Computed values

Task: estimate the PBEsol + Boltzmann transport result for Ni2In3 (space group P-3m1) (remark: the same calculation in r2SCAN missed its lab check).
Answer: EMFP at 295 K, ∥ a (ρλ product / phonon-limited resistivity) 19.5 nm, EMFP at 295 K, ∥ c (ρλ product / phonon-limited resistivity) 20.2 nm, λe along a (current-weighted, T = 295 K) 20.8 nm and current-weighted electron mean free path along the c axis at 295 K 21.8 nm

Q: What does r2SCAN + SOC + Boltzmann transport give for Zr2Si (space group I4/mcm) (remark: the same calculation in r2SCAN missed its lab check)?
A: The EMFP at 295 K, ∥ a (ρλ product / phonon-limited resistivity) is 9.23 nm, the EMFP at 295 K, ∥ c (ρλ product / phonon-limited resistivity) is 9.80 nm, the λe along a (current-weighted, T = 295 K) is 9.85 nm and the current-weighted electron mean free path along the c axis at 295 K is 10.9 nm.

Q: What does PBEsol + Boltzmann transport give for trigonal NTa2 (space group No. 164) (remark: the same calculation in r2SCAN missed its lab check)?
A: The EMFP at 295 K, ∥ a (ρλ product / phonon-limited resistivity) is 6.75 nm, the EMFP at 295 K, ∥ c (ρλ product / phonon-limited resistivity) is 7.66 nm, the λe along a (current-weighted, T = 295 K) is 7.19 nm and the current-weighted electron mean free path along the c axis at 295 K is 7.94 nm.

Q: What does r2SCAN + Boltzmann transport give for hexagonal B2Mg (remark: this method missed its lab check)?
A: The EMFP at 295 K, ∥ a (ρλ product / phonon-limited resistivity) is 13.5 nm, the EMFP at 295 K, ∥ c (ρλ product / phonon-limited resistivity) is 18.4 nm, the λe along a (current-weighted, T = 295 K) is 18.3 nm and the current-weighted electron mean free path along the c axis at 295 K is 20.6 nm.

Task: estimate the r2SCAN + SOC + Boltzmann transport result for D019 MoRh3 (space group P63/mmc) (remark: the same calculation in r2SCAN missed its lab check).
Answer: EMFP at 295 K, ∥ a (ρλ product / phonon-limited resistivity) 4.82 nm, EMFP at 295 K, ∥ c (ρλ product / phonon-limited resistivity) 3.89 nm, λe along a (current-weighted, T = 295 K) 6.46 nm and current-weighted electron mean free path along the c axis at 295 K 5.36 nm

Task: estimate the r2SCAN + SOC + Boltzmann transport result for hexagonal Cu3Sn (space group No. 194) (remark: the same calculation in r2SCAN missed its lab check).
Answer: EMFP at 295 K, ∥ a (ρλ product / phonon-limited resistivity) 12.9 nm, EMFP at 295 K, ∥ c (ρλ product / phonon-limited resistivity) 15.3 nm, λe along a (current-weighted, T = 295 K) 13.5 nm and current-weighted electron mean free path along the c axis at 295 K 16.2 nm

Task: estimate the r2SCAN + Boltzmann transport result for L11 CuPt (remark: this method missed its lab check).
Answer: EMFP at 295 K, ∥ a (ρλ product / phonon-limited resistivity) 23.3 nm, EMFP at 295 K, ∥ c (ρλ product / phonon-limited resistivity) 32.3 nm, λe along a (current-weighted, T = 295 K) 25.4 nm and current-weighted electron mean free path along the c axis at 295 K 33.1 nm

Task: estimate the r2SCAN + Boltzmann transport result for PdAl2 (space group Fm-3m) (remark: this method missed its lab check).
Answer: λ_mfp at 295 K, from ρλ/ρe-ph 12.5 nm and current-weighted electron mean free path at 295 K 13.3 nm

Q: What does PBEsol + Boltzmann transport give for NiSi (space group Pmmn) (with the a axis shorter than b) (remark: the same calculation in r2SCAN missed its lab check)?
A: The EMFP at 295 K, ∥ a (ρλ product / phonon-limited resistivity) is 12.3 nm, the electron mean free path λ along b at 295 K, from the ρλ product and the phonon-limited resistivity is 14.2 nm, the EMFP at 295 K, ∥ c (ρλ product / phonon-limited resistivity) is 15.7 nm, the λe along a (current-weighted, T = 295 K) is 13.8 nm, the current-weighted electron MFP along b at 295 K is 15.8 nm and the current-weighted electron mean free path along the c axis at 295 K is 16.8 nm.

Q: What does PBEsol + Boltzmann transport give for ScNi (space group Pm-3m) (remark: the same calculation in r2SCAN missed its lab check)?
A: The λ_mfp at 295 K, from ρλ/ρe-ph is 8.70 nm and the current-weighted electron mean free path at 295 K is 8.95 nm.